First-principles data

formula & case & functional & remark & result \\
\hline
hydroxylated hexagonal La$_2$O$_3$(0001) (10.0 OH/nm²) & N atom (in C4H13HfN2O; bonded to 2 C and Hf; accepting an H bond from O; one of 2 alike) of the adsorbed product of the step O-Hf(NMe2)3* + H2O → O-Hf(NMe2)2(OH)* + HNMe2 (earlier: Hf(NMe2)4 binds at O-H and loses NMe2 as HNMe2), surface coverage 0.83 nm⁻² & r2SCAN+rVV10 & one of several forms of this termination; the surface is metastable, as it has a lower form; the product may have lower forms & d(N–C) 1.45 Å; d(N–Hf) 2.17 Å; H···acceptor distance of the hydrogen bond accepted from O 2.02 Å; height z (z = 0 at the top heavy atom of the adsorbate-free surface) 1.7 Å \\
surface-hydroxylated m-ZrO$_2$(-111) (4.5 OH_br/nm²) & N atom (in C7H12NZr; bonded to 2 C and Zr, and to Zr of the surface) of the adsorbed product of the step O-Zr(C5H5)(NMe2)2* → O-ZrH(C5H5)(NMe2)* + MeN=CH2 (earlier: ZrCp(NMe2)3 binds at O-H and loses NMe2 as HNMe2), surface coverage 0.75 nm⁻² & r2SCAN+rVV10 & the product may have lower forms & d(N–C) 1.46 Å; d(N–Zr) 2.21 Å; d(N–Zr_surf) 2.48 Å; height z (z = 0 at the top heavy atom of the adsorbate-free surface) 1.0 Å \\
α-cristobalite SiO2(101) with 4.9 F per nm² & N atom (bonded to 2 C and Si) of intact adsorbed SiMe2(NMe2)2, coverage 0.61 per nm² & r2SCAN+rVV10 & - & d(N–C) 1.45 Å; d(N–Si) 1.71 Å; height z (z = 0 at the top heavy atom of the adsorbate-free surface) 3.1 Å \\
clean (10-10)-oriented GaN surface & N atom (bonded to 2 C and Sn, and to Ga of the surface; one of 2 alike) of intact adsorbed Sn(NMe2)4, surface coverage 1.01 nm⁻² & r2SCAN+rVV10 & - & d(N–C) 1.47 Å; d(N–Sn) 2.39 Å; d(N–Ga_surf) 1.96 Å; height z (z = 0 at the top heavy atom of the adsorbate-free surface) 1.9 Å \\